Calculated properties

According to r²SCAN+rVV10, a C atom (in C14H17Ru; bonded to 3 H and C) of the adsorbed product of the step Ru(EtCp)2 → C14H17Ru* + H* (Ru(EtCp)2 dissociates at a C-H bond of an ethyl's CH3) on Ru(0001), with a quarter layer of O in hcp hollows (2×2) (coverage 0.99 per nm²) (remark: the product may have lower forms) has a shortest C–H bond length of 1.09 Å, a maximum bond distance r_max(C–H) of 1.10 Å, a r(C-C) of 1.52 Å and a height h above the top non-H atom of the adsorbate-free slab of 2.4 Å.

At the r²SCAN+rVV10 level, a C atom (bonded to 3 H and Si; one of 3 alike) of intact adsorbed SiMe3(NMe2) on clean Mo(110) (surface coverage 0.89 nm⁻²) (remark: at best metastable, as a reacted form is lower) shows a shortest C–H bond length of 1.09 Å, a maximum bond distance r_max(C–H) of 1.10 Å, a C–Si bond length of 1.86 Å and a height h above the top non-H atom of the adsorbate-free slab of 3.3 Å.